Calculated properties

hybrid DFT (HSE06) run on a Si vacancy near the interface of Al2O3 on Si(001), 3.0 Å into the Si from interface 2, the lower (001) face of Si against Al2O3, at a site bonded to 4 Si (remark: one site in one model; one charge is only metastable; a nearby site is lower; a lower state of another sort isn't counted; this method missed its lab check; includes rebonding) finished: vertical charge transition level above the Si VBM (charge +2 → +1) = -0.05 eV, Franck-Condon relaxation energy in charge state +1 after the vertical transition from +2 = 0.20 eV, 1D configuration coordinate offset ΔQ, charge states +2/+1 = 4.5 amu^½ Å
DD-PBE0 on HSE06 geometries run on m-HfO2, W_Hf-C_O, charge -1, spin 1/2, on the O site with 4 Hf at a mean 2.20 Å, about C1 symmetry, nucleus: Hf with 7 O at 2.04 to 2.27 Å, 3.43 Å from the atom with the most spin finished: integrated spin magnetization in the atom's Voronoi volume = 0.003 electrons
r²SCAN on HSE06 geometries run on ZrSiO4 [I41/amd], interstitial H, charge 0, spin 1/2, about C1 symmetry, nucleus: O with 1 Si at 1.61 Å and 2 Zr at 2.21 to 2.22 Å, 2.22 Å from the atom with the most spin (remark: this charge is never the stable one; the sign means little, as η is near 1) finished: ¹⁷O NQCC = -2.49 MHz
PBEsol ΔSCF on r²SCAN+rVV10 geometries run on uncovered (110) face of molybdenum, N atom (bonded to C and Mo, and to Mo of the surface; one of 2 alike) of intact adsorbed Mo(NtBu)2(NMe2)2, coverage = 0.65/nm2 (remark: not checked against measurements; at best metastable, as a reacted form is lower) finished: core-level N 1s binding-energy shift (relative to N bonded to C and Mo in gaseous Mo(NtBu)2(NMe2)2, after adding the adsorbate-free surface's work function) = -0.49 eV
rev-vdW-DF2 run on elementary step Si3H8* → SiH3SiH2SiH2* + H* on the Si-precovered (15.8 per nm²) Si-terminated PtSi(011) surface, axes b < a < c, lateral cell area: 1.58 nm² (remark: not checked against measurements; the surface itself rearranges; the layer rearranges into a lower form than its reference; an adsorbed state may be short-lived; the search may have missed a lower arrangement of the layer) finished: reaction energy with each species adsorbed separately = -1.36 eV
transition-state theory on r²SCAN+rVV10 with PBEsol's prefactor run on single cobalt adatom on Ru(0001) whose surface layer is a quarter Mg (remark: not checked against measurements; the slab's magnetism may be an artefact; the added element's arrangement is assumed) finished: rate constant k_hop(25 °C) per path, easiest direction = 2e-05 s⁻¹, rate constant k_hop(100 °C) per path, easiest direction = 0.065 s⁻¹, rate constant k_hop(250 °C) per path, easiest direction = 640 s⁻¹, rate constant k_hop(400 °C) per path, easiest direction = 100000 s⁻¹
PBEsol on HSE06 geometries run on AlN, V_N-Y_Al, charge -1, spin 1, about Cs symmetry, nucleus: Y with 4 N at 2.20 to 2.89 Å, part of the defect and with the most spin (remark: hardly checked against measurements for such a metal; the ground state is unsure; the orbital term is left out, and may be large; the isotropic part lacks core polarization) finished: isotropic part of the ⁸⁹Y hyperfine tensor = -6.78 MHz, anisotropic ⁸⁹Y hyperfine parameter b (A∥ = a + 2b) = -3.45 MHz
detailed balance with unit sticking on r²SCAN+rVV10//rev-vdW-DF2 run on CpH adsorbed on Al/Cu-terminated η2-CuAl(001) (axes b < c < a) (remark: the same calculation in rev-vdW-DF2 missed its lab check on binding energies) finished: log10(k_des/s⁻¹) at 200 °C = 0.2, log10(k_des/s⁻¹) at 300 °C = 3.3, log10(k_des/s⁻¹) at 400 °C = 5.4
r²SCAN+rVV10//rev-vdW-DF2 run on HF(ads) on Ni2Al3(10-11) with Al termination (remark: the same calculation in rev-vdW-DF2 missed its lab check) finished: ΔE_ads (negative for stable adsorption) = -0.45 eV
rev-vdW-DF2 run on Rh(cyclo[CCH2CH2CHCHCH2CH2CH])(EtCp) at Rh(100) (remark: an adsorbate's ring lies on the surface, and has nearly left its metal; some starts fell apart, so it may be short-lived) finished: total net Bader charge summed over the adsorbate atoms = -0.25 e, ΔΦ upon adsorption (1 adsorbate per 1.82 nm²) = -1.16 eV, highest harmonic vibrational frequency of the adsorbate = 3094 cm-1
LAK on r²SCAN geometries run on amorphous In-Ga-Zn-O (In:Ga:Zn = 2:1:2), O atom (bonded to 2 In and 1 Zn at 1.93 to 2.20 Å), undefected host, quenched structure no. 6 (remark: such values missed their lab check; a learned potential made the glass) finished: C_Q (e²qQ/h) of ¹⁷O = 5.16 MHz
r²SCAN+rVV10 run on polar orthorhombic (Pca21) Hf0.5Zr0.5O2 with Be on 3.12% of the cation sites and compensating vacancies on 1.56% of the O sites, clamped to the polar phase's (111) plane at -2% biaxial strain, in its own lowest orientation, one quasi-random Zr16Hf15BeO63 cell (remark: not checked against measurements) finished: shortest edge length of the pseudo-cubic unit cell = 5.002 Å, length of the middle pseudocubic axis = 5.040 Å, largest pseudocubic lattice parameter = 5.209 Å
HISS run on GaP, Pt_Ga center, total magnetic moment 1 μB for q = -2 and 0 μB for q = -3 finished: mass-weighted lattice relaxation ΔQ between the -2 and -3 charge states = 2.38 amu^½ Å, peak atomic displacement for the -2/-3 charge-state pair = 0.11 Å
DFT (r2SCAN) run on amorphous In-Ga-Zn-O (In:Ga:Zn = 3:2:1), Ga atom (neighbours O at 1.81, 1.82, 1.82 and 2.01 Å; nearest metal In at 2.85 Å; 2.9 Å from the defect) at an O vacancy (charge +2; the missing O was bonded to 1 In, 2 Ga and 1 Zn; nearest metals Zn at 2.4 Å, Ga at 2.5 Å, In at 2.8 Å, Ga at 2.9 Å and Ga at 3.5 Å) (remark: such values missed their lab check; a learned potential made the glass) finished: gallium-71 quadrupolar coupling C_Q = 30.7 MHz, EFG tensor asymmetry = 0.25
PBEsol ΔSCF on r²SCAN+rVV10 geometries run on uncovered (111) face of copper, surface Cu atom (bonded to 9 Cu, and to N of the adsorbate; 0.2 Å above the adsorbate-free surface's top heavy atom) beside the adsorbed product of the step NMe2* → MeN=CH2* + H* (earlier: NMe2 is adsorbed alone), coverage = 1.14/nm2 (remark: its lab check passed, but had no case like this; the product may have lower forms) finished: Cu 2p3/2 binding energy (referenced to the Fermi level, calibrated to one measured line) = 932.56 eV, ΔE_B(Cu 2p3/2) relative to the substrate line = -0.25 eV
PBE0-D3(BJ) on r²SCAN+rVV10 geometries run on WO3 in the amorphous state, reaction W-O + HF → W-F + H-O of one molecule with one W-O bond, attack on W bonded to 5 O, cleaving one 1.76 Å bond to O that bridges 2 W at 126°, site chosen for low product energy (remark: a learned potential made the glass; its cells are open ones, with large voids) finished: calculated gamma-point energy gap of the simulation cell before exposure to the molecule = 4.34 eV
a collision-limit estimate on r²SCAN-D4//PBE0-D3(BJ) with Lindemann falloff run on gas-phase reaction CH2CCHNH2 → CH2CCH + NH2 (remark: not checked against measurements) finished: log10 of an upper bound on the rate constant in s⁻¹ at 300 °C, in 100 Pa of N2 = -9.6
HSE06 on r²SCAN geometries run on In-Zn-O in the amorphous phase (In:Zn at. ratio 1:5), In atom (neighbours O at 2.02, 2.08, 2.20, 2.24, 2.26 and 2.49 Å; nearest metal Zn at 2.85 Å; 2.74 Å from the defect) at interstitial H (charge +1; as a hydroxyl; nearest metals Zn at 2.4 Å, Zn at 2.4 Å, Zn at 2.6 Å, Zn at 2.6 Å and In at 2.7 Å) (remark: such values missed their lab check, which had only other elements; a learned potential made the glass) finished: ¹¹⁵In NMR quadrupolar coupling parameter C_Q = -359 MHz, EFG tensor asymmetry = 0.78
TASK on r²SCAN geometries run on GaAlAs2 (P-4m2) containing 1.4×10²¹ C atoms/cm³ in place of 6.25% of the As atoms, neutral dopants arranged periodically in an ordered alloy, fixed undoped r2SCAN cell, without spin-orbit interaction (remark: not checked against measurements) finished: VBM position above E_F = 0.268 eV, Fermi level position below the conduction band minimum = 2.187 eV
HISS run on V_O near the SiO2/GaN interface on the polar faces of GaN, 3.0 Å into the amorphous SiO2 from interface 1, the Ga face, (0001), of GaN against SiO2, total charge 0, reaction: Si-Si + H2O → Si-OH + H-Si (remark: one path at one site in one model; may include a change elsewhere in the stack; not checked against measurements) finished: initial-state energy relative to the isolated neutral site and gas-phase H2O = -0.70 eV, ΔE_TS vs. neutral site + H2O(g) = 0.50 eV, final-state energy relative to the isolated neutral site and gas-phase H2O = -1.39 eV
PW6B95-D3(BJ) on a saddle from the learned potential OrbMol-v2 run on the gas-phase abstraction Rh(Me-amd)(CO)2 + Br → Rh(CH3NC(CH3)NCH2)(CO)2 + HBr, Me-amd: N,N'-dimethylacetamidinate (remark: not checked against measurements; DFT didn't confirm this saddle) finished: doublet transition-state energy without ZPE, relative to the free reactants = -43.8 kJ/mol
optB86b-vdW on r²SCAN geometries run on MoP [No. 187], cadmium diffusion by exchange with a vacancy, Mo-substitutional, in a pair with V_Mo, rich limits at Δμ_i = 0 or zero vacancy formation energy, whichever is reached first, without other compounds (remark: the same calculation in r2SCAN missed its lab check; a structure wasn't relaxed in its final electronic state; a saddle isn't fully relaxed; diffusion in real samples may be far faster) finished: activation energy for diffusion including vacancy formation in the molybdenum-rich limit = 5.86 eV, activation energy for diffusion including vacancy formation in the phosphorus-rich limit = 4.49 eV
TASK on r²SCAN+rVV10 geometries run on 2H-MoTe2 (space group P63/mmc) with As replacing 1.56% of the Te atoms (4.1×10²⁰ cm⁻³), ordered uncharged dopants in a bulk layered crystal, r2SCAN+rVV10-optimized lattice of the undoped material, spin-orbit effects ignored (remark: the same calculation in HSE06 missed its lab check) finished: ΔE_BM (pristine host, rigid-band model, equal hole density) = 0.083 eV, optical mass m_opt of the pristine host in the rigid-band approximation (RBA) at equivalent hole doping = 1.10 mₑ, ħω_p (unscreened, undoped host in the RBA, equal hole density) = 0.712 eV
HISS run on an O vacancy with added H near the interface of monoclinic HfO2(001) on amorphous SiO2, 5.9 Å into the monoclinic HfO2 from interface 1 (remark: one site in one model; not checked against measurements) finished: binding energy E_b referenced to an isolated H atom, positive for a bound state, with the defect charge unchanged at +1 = 3.87 eV, binding energy E_b referenced to an isolated H atom, positive for a bound state, with the defect charge unchanged at 0 = 2.56 eV, binding energy (positive if bound) relative to a free H atom (Fermi level at mid-gap of monoclinic HfO2) = 2.99 eV
PW6B95-D3(BJ)//ωB97X-D3(BJ) run on association complex formed by VCl4 and Zn(C2H5)2 in the gas phase before they exchange ligands to yield V(C2H5)Cl3 and Zn(C2H5)Cl, spin doublet (remark: not checked against measurements) finished: enthalpy change from the free reactants at 298 K = -22.1 kJ/mol
RPBE ΔSCF on r²SCAN+rVV10 geometries run on bare W(110), S atom (bonded to 4 W of the surface) of reacted COS (split into CO (on W) and S (on W)), coverage 0.88 per nm² (remark: its lab check passed, but had no case like this; other products may be lower) finished: S 2p3/2 binding energy (referenced to the Fermi level, calibrated to one measured line) = 161.96 eV
LAK on r²SCAN geometries run on amorphous In-Ga-Zn oxide (In:Ga:Zn = 2:1:3), O atom (bonded to 2 In, 1 Ga and 1 Zn; 3.70 Å from the defect) at an O vacancy (charge 0; the missing O was bonded to 3 In and 1 Zn; nearest metals In at 1.7 Å, Zn at 1.9 Å, In at 2.5 Å, In at 2.6 Å and In at 3.2 Å) (remark: such values missed their lab check; a learned potential made the glass; includes a lasting rearrangement of the glass) finished: C_Q (e²qQ/h) of ¹⁷O = -2.84 MHz
HSE06 ΔSCF on r²SCAN+rVV10 geometries run on H-terminated Ge(100)-(2×1) (one H per dimer atom), Cl atom (in Cl2MoO2; bonded to Mo; one of 2 alike) of reacted MoO2Cl2 (inserted into a surface Ge-Ge bond), coverage = 0.78/nm2 (remark: not checked against measurements; other products may be lower; less sure, as electrons probably drifted into a level that the hole pulls down) finished: Cl 2p3/2 XPS chemical shift referenced to the Cl atom bonded to Mo in the free MoO2Cl2 molecule = -3.75 eV
LDA on r²SCAN+rVV10 geometries run on a free-standing (110) film of 6 cation layers cut from rutile (P42/mnm) TiO2, 2×1 cell, bare, doped with 1 Ba for Ti and 1 O vacancy per 38 Å² cell, dopants in the second cation layer (remark: not checked against measurements) finished: solution energy (taking up rock-salt BaO and giving off rutile TiO2) = 0.120 eV per Ba, change in the vacuum level difference across the slab relative to the undoped slab (surface closer to the dopants minus surface farther away) = 0.29 eV
optB88-vdW//rev-vdW-DF2 run on Br elimination from adsorbed TaBr5 to adsorbed TaBr4 on Al-terminated Al3Ta(110) already carrying 7.2 Br/nm², lateral cell area: 1.4 nm² (remark: the same calculation in rev-vdW-DF2 missed its lab check on clean surfaces' barriers; the surface itself rearranges; the layer has a lower arrangement that the search missed; the layer rearranges into a higher form than its reference, and a lower one may exist; may include a further rebuilding of the surface; only an estimate, as no saddle converged) finished: barrier height from the adsorbed reactant to the transition state = 1.03 eV
r²SCAN+rVV10 run on alpha-cristobalite SiO2 (101) surface carrying 4.9 × 10¹⁴ single silanols/cm², band of the Hf-Cl stretch of Cl bonded to Hf (2 modes per cell) at the reacting site after the step O-HfCl3* + tBuOH → O-HfCl2(OtBu)* + HCl (earlier: HfCl4 binds at O-H and loses Cl as HCl), A_cell = 1.6 nm² (remark: not checked against measurements; the product may have lower forms; less sure, as it couples to atoms that were held) finished: infrared intensity per cell for polarization perpendicular to the surface = 25 km/mol
DD-PBE0 on HSE06 geometries run on alpha-Al2O3, Cu_i-Zn_Al, charge +1, spin 1/2, about C1 symmetry, nucleus: O with 3 Al at 1.85 to 2.03 Å, 1 Cu at 1.96 Å and 1 Zn at 2.13 Å, 1.96 Å from the atom with the most spin finished: isotropic part of the ¹⁷O hyperfine tensor = -33.2 MHz, A_dip(¹⁷O) (A∥ = A_iso + 2A_dip) = -12.8 MHz, integrated spin magnetization in the atom's Voronoi volume = 0.064 electrons